DFT results

We ran PBEsol ΔSCF on r2SCAN+rVV10 geometries on a surface Pt atom (bonded to 9 Pt, and to Cl of the adsorbate; level with the adsorbate-free surface's top heavy atom; one of 3 alike) beside the adsorbed product of the step MoO2Cl2 → MoO2Cl* + Cl* on pristine Pt(111) (surface coverage 0.94 nm⁻²) (remark: its lab check passed, but had no case like this; the program warned about the relaxation's electronic state; the product may have lower forms) and found that its Pt 4f7/2 core-level binding energy (CLBE, Fermi-level reference, aligned to one measured peak) is 70.94 eV and its binding energy offset of the platinum 4f7/2 photoemission peak from the substrate's own peak is -0.13 eV.